1. CrVS4 (space group P-6m2), [11-20]–[0001] shear strain: +2.25%: PBE+D3(BJ) net spin moment 0.11 μB per atom